First-principles data

Calculations on GeHf2O8Si [Cmm2] (shear strain of +5.4% between the [001] and [100] directions) with r2SCAN yield an average electron effective mass of 0.75 m_e.